Calculated properties

crystal	system	functional	remark	result
the reaction RuCl2(CO)2* → RuCl2(CO)* + CO* on Ru(0001) precovered with 9.8 O per nm²	1.02 nm² cell	harmonic transition-state theory on r2SCAN+rVV10//rev-vdW-DF2	the same calculation in rev-vdW-DF2 missed its lab check on clean surfaces' barriers; the barrier may be too high, as the path starts above the reactants' lowest state	200 °C forward rate constant, log10(k/s⁻¹) 1.9; 300 °C forward rate constant, log10(k/s⁻¹) 3.8; 400 °C forward rate constant, log10(k/s⁻¹) 5.2
the reaction SiHCH3* → CH3* + SiH* on Co(0001)	-	harmonic transition-state theory on rev-vdW-DF2	this method missed its lab check on barriers	200 °C forward rate constant, log10(k/s⁻¹) 0.3; 300 °C forward rate constant, log10(k/s⁻¹) 2.4; 400 °C forward rate constant, log10(k/s⁻¹) 3.8; log10 of the backward rate constant in site⁻¹ s⁻¹ at 300 °C and unit coverages 7.1
SiBrI2(ads) → SiI2(ads) + Br(ads) on TiSi(210) (Si termination, b < c < a setting)	-	harmonic transition-state theory on RPBE//rev-vdW-DF2	no saddle was found on the path	200 °C forward rate constant, log10(k/s⁻¹) 12.5; 300 °C forward rate constant, log10(k/s⁻¹) 12.6; 400 °C forward rate constant, log10(k/s⁻¹) 12.7
the reaction SiBr3* → SiBr2* + Br* on Si-terminated Mo3Si(110)	-	harmonic transition-state theory on r2SCAN+rVV10//rev-vdW-DF2	the same calculation in rev-vdW-DF2 missed its lab check on barriers	200 °C forward rate constant, log10(k/s⁻¹) 10.3; 300 °C forward rate constant, log10(k/s⁻¹) 10.8; 400 °C forward rate constant, log10(k/s⁻¹) 11.1; log10 of the backward rate constant in site⁻¹ s⁻¹ at 300 °C and unit coverages 10.5
surface dissociation step AlCl2* + * → AlCl* + Cl* on Al/Rh-terminated RhAl(110)	-	harmonic transition-state theory on optB88-vdW//rev-vdW-DF2	the same calculation in rev-vdW-DF2 missed its lab check on barriers	200 °C forward rate constant, log10(k/s⁻¹) 10.9; 300 °C forward rate constant, log10(k/s⁻¹) 11.2; 400 °C forward rate constant, log10(k/s⁻¹) 11.4; log10 of the backward rate constant in site⁻¹ s⁻¹ at 300 °C and unit coverages 11.2
the reaction RhCl(CO)2* + H* → Rh(CO)2* + HCl* on Rh(111) precovered with 6.0 H per nm²	1.01 nm² cell	harmonic transition-state theory on RPBE//rev-vdW-DF2	only an estimate, as no saddle converged; may be too fast, as any rise to the separated fragments isn't counted	log10 of the forward rate constant in s⁻¹ at 200 °C, per site at unit coverages 3.5; log10 of the forward rate constant in s⁻¹ at 300 °C, per site at unit coverages 5.5; log10 of the forward rate constant in s⁻¹ at 400 °C, per site at unit coverages 7.0
CH3C(CH)CH* fragmentation step giving CH3CCH* + CH* on a NiAl(110) slab with an Al/Ni mixed termination	-	harmonic transition-state theory on optB88-vdW//rev-vdW-DF2	the same calculation in rev-vdW-DF2 missed its lab check on barriers	200 °C forward rate constant, log10(k/s⁻¹) 1.7; 300 °C forward rate constant, log10(k/s⁻¹) 3.6; 400 °C forward rate constant, log10(k/s⁻¹) 5.0; log10 of the backward rate constant in site⁻¹ s⁻¹ at 300 °C and unit coverages 4.2
HfNCl* dissociation to HfN* + Cl* on HfN(100) (Hf/N termination)	-	harmonic transition-state theory on rev-vdW-DF2	this method missed its lab check on barriers; the program warned about an electronic state	200 °C forward rate constant, log10(k/s⁻¹) 5.6; 300 °C forward rate constant, log10(k/s⁻¹) 6.8; 400 °C forward rate constant, log10(k/s⁻¹) 7.6; log10 of the backward rate constant in site⁻¹ s⁻¹ at 300 °C and unit coverages 9.8
OSiO_ads → SiO_ads + O_ads on silicon-terminated TaSi2(10-12)	-	harmonic transition-state theory on r2SCAN+rVV10//rev-vdW-DF2	the same calculation in rev-vdW-DF2 missed its lab check on barriers	200 °C forward rate constant, log10(k/s⁻¹) 7.5; 300 °C forward rate constant, log10(k/s⁻¹) 8.5; 400 °C forward rate constant, log10(k/s⁻¹) 9.1
reaction CNH* → NH* + C* on Mo/Si-terminated tetragonal MoSi2(110)	-	harmonic transition-state theory on rev-vdW-DF2	this method missed its lab check on barriers	200 °C forward rate constant, log10(k/s⁻¹) 1.1; 300 °C forward rate constant, log10(k/s⁻¹) 3.2; 400 °C forward rate constant, log10(k/s⁻¹) 4.7; log10 of the backward rate constant in site⁻¹ s⁻¹ at 300 °C and unit coverages -6.7
the reaction CH3CH* → CH3C* + H* on Mo(110)	-	harmonic transition-state theory on rev-vdW-DF2	this method missed its lab check on barriers	200 °C forward rate constant, log10(k/s⁻¹) 12.7; 300 °C forward rate constant, log10(k/s⁻¹) 13.0; 400 °C forward rate constant, log10(k/s⁻¹) 13.1; log10 of the backward rate constant in site⁻¹ s⁻¹ at 300 °C and unit coverages 5.0
dissociation of adsorbed SiH2Cl2 into adsorbed SiHCl2 and an adsorbed H atom on Si-terminated IrSi(011) (axes b < a < c)	-	harmonic transition-state theory on r2SCAN+rVV10//rev-vdW-DF2	the same calculation in rev-vdW-DF2 missed its lab check on barriers	200 °C forward rate constant, log10(k/s⁻¹) 12.3; 300 °C forward rate constant, log10(k/s⁻¹) 12.2; 400 °C forward rate constant, log10(k/s⁻¹) 12.2; log10 of the backward rate constant in site⁻¹ s⁻¹ at 300 °C and unit coverages -4.5; log10 of the fraction of gas-phase collisions with the surface that lead to reaction at 300 °C -0.1